amorphous SiO2 with 4.1 OH per nm², dicarbonyl(cyclopentadienyl)cobalt adsorbed on a full inhibitor layer of bis(dimethylamino)dimethylsilane (bound by SiMe2(NMe2)2 + H* → SiC4H12N* + C2H7N; 2.1 per nm²), 1.45 nm² cell
functional: transition-state theory on optB88-vdW//r2SCAN+rVV10
remark: not checked against measurements; one patch of a glass that a learned potential made; the slab has a lower form; with estimated vibrations
activation energy of non-dissociative desorption at 250 °C (Arrhenius): 0.74 eV
log10 k$_{des}$ (k$_{des}$ in s⁻¹) for desorption of the intact molecule at 150 °C: 8.4
log10 k$_{des}$ (k$_{des}$ in s⁻¹) for desorption of the intact molecule at 250 °C: 10.1
log10 k$_{des}$ (k$_{des}$ in s⁻¹) for desorption of the intact molecule at 350 °C: 11.2

a-HfO$_{2}$ slab with 6.7 surface OH per nm², tetraisopropoxohafnium adsorbed on a full inhibitor layer of bis(dimethylamino)dimethylsilane (bound by SiMe2(NMe2)2 + H* → SiC4H12N* + C2H7N; 1.7 per nm²), 1.19 nm² cell
functional: transition-state theory on r2SCAN+rVV10
remark: not checked against measurements; crowded by its periodic images; one patch of a glass that a learned potential made; with estimated vibrations
activation energy of non-dissociative desorption at 250 °C (Arrhenius): 0.89 eV
log10 of the prefactor of molecular desorption in s⁻¹ at 250 °C: 19.9
log10 k$_{des}$ (k$_{des}$ in s⁻¹) for desorption of the intact molecule at 150 °C: 9.2
log10 k$_{des}$ (k$_{des}$ in s⁻¹) for desorption of the intact molecule at 250 °C: 11.3
log10 k$_{des}$ (k$_{des}$ in s⁻¹) for desorption of the intact molecule at 350 °C: 12.6

Ru(0001) (clean surface), RuO4 adsorbed on a full inhibitor layer of octylphosphonic acid (bound by OctPO3H2 → PC8H18O3* + ½ H2; 5.7 per nm²), less one molecule per cell,, 1.57 nm² cell
functional: transition-state theory on rev-vdW-DF2//r2SCAN+rVV10
remark: not checked against measurements; the adsorbed precursor is ionized, so this holds only at about one per cell; the reference layer relaxed to a lower form; with estimated vibrations
activation energy of non-dissociative desorption at 250 °C (Arrhenius): 1.13 eV
log10 k$_{des}$ (k$_{des}$ in s⁻¹) for desorption of the intact molecule at 150 °C: 1.9
log10 k$_{des}$ (k$_{des}$ in s⁻¹) for desorption of the intact molecule at 250 °C: 4.5
log10 k$_{des}$ (k$_{des}$ in s⁻¹) for desorption of the intact molecule at 350 °C: 6.2

W(110) (clean surface), (cyclopentadienyl)trimethoxohafnium adsorbed on a full inhibitor layer of butanethiol (bound by BuSH → C4H9S* + ½ H2; 6.1 per nm²), less one molecule per cell,, 1.48 nm² cell
functional: transition-state theory on optB88-vdW//r2SCAN+rVV10
remark: not checked against measurements; the reference layer relaxed to a lower form; with estimated vibrations
activation energy of non-dissociative desorption at 250 °C (Arrhenius): 0.84 eV
log10 k$_{des}$ (k$_{des}$ in s⁻¹) for desorption of the intact molecule at 150 °C: 8.3
log10 k$_{des}$ (k$_{des}$ in s⁻¹) for desorption of the intact molecule at 250 °C: 10.2
log10 k$_{des}$ (k$_{des}$ in s⁻¹) for desorption of the intact molecule at 350 °C: 11.5

a-Al$_{2}$O$_{3}$ slab with 7.2 surface OH per nm², MoCl5 adsorbed on a full inhibitor layer of phenylphosphonic acid (bound by PhPO3H2 + OH* → PC6H6O3* + H2O; 3.6 per nm²), less one molecule per cell,, 1.11 nm² cell
functional: transition-state theory on r2SCAN+rVV10
remark: not checked against measurements; one patch of a glass that a learned potential made; the reference layer relaxed to a lower form; the slab has a lower form; with estimated vibrations
activation energy of non-dissociative desorption at 400 °C (Arrhenius): 1.13 eV
log10 of the prefactor of molecular desorption in s⁻¹ at 400 °C: 19.3
log10 k$_{des}$ (k$_{des}$ in s⁻¹) for desorption of the intact molecule at 250 °C: 8.4
log10 k$_{des}$ (k$_{des}$ in s⁻¹) for desorption of the intact molecule at 400 °C: 10.8
log10 k$_{des}$ (k$_{des}$ in s⁻¹) for desorption of the intact molecule at 550 °C: 12.3

Cu(111) (clean surface), dicobalt hexacarbonyl tert-butylacetylene adsorbed on a full inhibitor layer of aniline (bound by aniline → C6H6N* + ½ H2; 5.4 per nm²), less one molecule per cell,, 1.48 nm² cell
functional: transition-state theory on r2SCAN+rVV10
remark: not checked against measurements; with estimated vibrations
activation energy of non-dissociative desorption at 250 °C (Arrhenius): 0.68 eV
log10 of the prefactor of molecular desorption in s⁻¹ at 250 °C: 18.9
log10 k$_{des}$ (k$_{des}$ in s⁻¹) for desorption of the intact molecule at 150 °C: 10.8
log10 k$_{des}$ (k$_{des}$ in s⁻¹) for desorption of the intact molecule at 250 °C: 12.3

OH/H-terminated Si(100)-(2×1) (one of each per dimer, all OH on the same side of the dimer row), MoCl5 adsorbed on a full inhibitor layer of (dimethylamino)trimethylsilane (bound by SiMe3(NMe2) + H* → SiC3H9* + C2H7N; 3.4 per nm²), less one molecule per cell,, 1.18 nm² cell
functional: transition-state theory on rev-vdW-DF2//r2SCAN+rVV10
remark: not checked against measurements; an electron may have moved between the precursor and the surface; with estimated vibrations
activation energy of non-dissociative desorption at 400 °C (Arrhenius): 0.90 eV
log10 k$_{des}$ (k$_{des}$ in s⁻¹) for desorption of the intact molecule at 250 °C: 7.7
log10 k$_{des}$ (k$_{des}$ in s⁻¹) for desorption of the intact molecule at 400 °C: 9.6
log10 k$_{des}$ (k$_{des}$ in s⁻¹) for desorption of the intact molecule at 550 °C: 10.9

hydroxylated monoclinic ZrO$_{2}$($\bar{1}$11) facet bearing 4.5 bridging OH groups per square nanometer, tetrakis(dimethylamido)zirconium adsorbed on a full inhibitor layer of butanethiol (bound by BuSH + OH* → C4H9S* + H2O; 3.0 per nm²), less one molecule per cell,, 1.33 nm² cell
functional: transition-state theory on HSE06-D3(BJ)//r2SCAN+rVV10
remark: not checked against measurements; it binds more strongly between the inhibitors; with estimated vibrations
activation energy of non-dissociative desorption at 250 °C (Arrhenius): 1.56 eV
log10 k$_{des}$ (k$_{des}$ in s⁻¹) for desorption of the intact molecule at 150 °C: 6.6
log10 k$_{des}$ (k$_{des}$ in s⁻¹) for desorption of the intact molecule at 250 °C: 10.2
log10 k$_{des}$ (k$_{des}$ in s⁻¹) for desorption of the intact molecule at 350 °C: 12.6

pristine TiN(100), TiBr4 adsorbed, 1.16 nm² cell
functional: transition-state theory on optB88-vdW//r2SCAN+rVV10
remark: not checked against measurements
activation energy of non-dissociative desorption at 250 °C (Arrhenius): 3.83 eV
log10 k$_{des}$ (k$_{des}$ in s⁻¹) for desorption of the intact molecule at 150 °C: -27.4
log10 k$_{des}$ (k$_{des}$ in s⁻¹) for desorption of the intact molecule at 250 °C: -18.7
log10 k$_{des}$ (k$_{des}$ in s⁻¹) for desorption of the intact molecule at 350 °C: -12.7
log10 k$_{des}$ (k$_{des}$ in s⁻¹) for desorption of the intact molecule at 450 °C: -8.5

bare Mo(110), (tert-butylimido)tris(dimethylamido)tantalum adsorbed on a full inhibitor layer of aniline (bound by aniline → C6H6N* + ½ H2; 2.6 per nm²), less one molecule per cell,, 1.54 nm² cell
functional: transition-state theory on optB88-vdW//r2SCAN+rVV10
remark: not checked against measurements; its electronic state is in doubt; with estimated vibrations
activation energy of non-dissociative desorption at 250 °C (Arrhenius): 1.13 eV
log10 k$_{des}$ (k$_{des}$ in s⁻¹) for desorption of the intact molecule at 150 °C: 6.3
log10 k$_{des}$ (k$_{des}$ in s⁻¹) for desorption of the intact molecule at 250 °C: 8.9
log10 k$_{des}$ (k$_{des}$ in s⁻¹) for desorption of the intact molecule at 350 °C: 10.7